DFT results

ordered In<sub>0.5</sub>Ga<sub>0.5</sub>S (R3m), 2D form, 1 layer thick / LDA (remark: doubtful) / E<sub>vac</sub> − E<sub>VBM</sub> 6.67 eV
willemite-II Si<sub>3</sub>N<sub>4</sub> (I-43d), neutral point defect v<sub>N</sub>, silicon-rich, 28 atoms/cell / MACE-MPA-0+D3(BJ) (machine-learned potential) / formation enthalpy 2.55 eV
TaMoO<sub>4</sub> (Pm), 2D form, 2L / rev-vdW-DF2 / electronic DOS in a window of about ±0.2 eV centered on the Fermi energy 0.311 states/eV per atom
GeSb<sub>2</sub>Se<sub>2</sub>Te<sub>2</sub> (R3m), 2D form, 1 layer thick / PW91 (remark: doubtful) / electron affinity 5.14 eV
HfZrCN (Pmn2<sub>1</sub>), neutral point defect C<sub>i</sub>, vs. pure elements, 32 atoms/cell / MACE-MPA-0 (machine-learned potential) / formation enthalpy 4.06 eV
ordered Cd<sub>0.5</sub>Zn<sub>0.5</sub>O (R3m) / GGA-PBEsol (remark: doubtful) / c<sub>44</sub> 16.29 GPa / Poisson's ratio (Hill) 0.407 / longitudinal wave velocity of the polycrystalline aggregate 4.852 km s⁻¹ / v<sub>t</sub> (polycrystal) 1.921 km s⁻¹ / Θ<sub>D</sub> (elastic) 270.4 K
MnFe<sub>5</sub>(1 0 0) slab (C2/m), 3.4-Å-thick slab / WC / E<sub>vac</sub> − E<sub>F</sub> 4.10 eV
Ni<sub>2</sub>In<sub>3</sub>, slab cut parallel to the (0001) plane, ~10 Å thick, outermost In replaced by Au / GGA-PBEsol / electronic DOS in a window of about ±0.2 eV centered on the Fermi energy 0.567 states/eV per atom
AgCuBr<sub>2</sub>(11-20) slab (P3m1), 8.3-Å-thick slab / GGA-PBEsol (remark: doubtful: it includes the strain energy of another functional's geometry) / surface energy σ 0.06 J/m²
VCr<sub>2</sub>O<sub>6</sub>(0 0 1) slab (P4<sub>2</sub>/mnm), 12.8-Å-thick slab / SevenNet-l3i5 (machine-learned potential) / surface energy σ 1.35 J/m²
Sc2GaAlN4 (P4/mmm), (110) surface, 8.7 Å film / GGA-PBE / electron affinity 3.25 eV
chalcopyrite AgInSe<sub>2</sub>(1 1 0) slab (I-42d), 12.9-Å-thick slab / GGA-PBE (remark: doubtful: it includes the strain energy of another functional's geometry) / surface energy σ 0.27 J/m²
HfNi2Si2 (I4/mmm), (100) surface, 5.6 Å film / GGA-PBEsol / surface energy σ 2.50 J/m²
trirutile MgSb<sub>2</sub>O<sub>6</sub>, point defect N<sub>O</sub> (site 1 of 2), 1/24 substitution / r²SCAN / net μ<sub>spin</sub> per cell 1 Bohr magnetons / maximum local spin moment 0.699 Bohr magnetons
ordered K<sub>1.5</sub>Na<sub>0.5</sub>Te (P-4m2) / GGA-PBE / average electronic part of the relative permittivity 3.694 / zero-frequency electronic refractive index (directional average) 1.922 / signed birefringence (n<sub>ε</sub> − n<sub>ω</sub>) -0.003
S5SeZn6 (No. 156), B substituting for Zn (site 2 of 6), 1 out of 18 / GGA-PBE / substitution energy E<sub>sub</sub> 3.39 eV
ordered WS<sub>1.5</sub>Te<sub>0.5</sub> (Pmn2<sub>1</sub>), 2D form, 1 layer thick / optB88-vdW (remark: doubtful) / electron affinity 4.44 eV
NiCuAl (Imm2), neutral point defect v<sub>Al</sub>, 27 atoms per supercell / AM05 / electronic DOS in a window of about ±0.4 eV centered on the Fermi energy 0.447 states/eV per atom
TaAl12, (001) film, about 8 Å thick, with Ag for the outermost Al / GGA-PBE (remark: doubtful) / electronic DOS in a window of about ±0.2 eV centered on the Fermi energy 0.546 states/eV per atom
alpha-PbO2-type GeO<sub>2</sub>, neutral point defect v<sub>O</sub>, oxygen-rich, 24 atoms/cell / PBE+D3(BJ) (remark: doubtful: it includes the strain energy of another functional's geometry) / formation enthalpy 4.05 eV
PdPtS<sub>2</sub> (Pmm2) / GGA-PBEsol (remark: without LO-TO splitting) / ω<sub>max</sub>(Γ) 455 cm⁻¹
Nb<sub>2</sub>Mo<sub>2</sub>Ge<sub>3</sub>Si<sub>5</sub> (Amm2), neutral point defect v<sub>Si</sub> (next to 1 Ge, 3 Mo, 2 Nb and 4 Si), vs. pure elements, 36 atoms/cell / PET-MAD-S 1.6 (machine-learned potential) / formation enthalpy 2.43 eV
ordered Hf<sub>0.75</sub>Zr<sub>0.25</sub>N(1 0 0) slab (Imm2), 7.8-Å-thick slab / r²SCAN / electronic DOS in a window of about ±0.2 eV centered on the Fermi energy 0.527 states/eV per atom
MnFeRh<sub>2</sub> (Fm-3m) / GGA-PBEsol / bulk modulus 200 GPa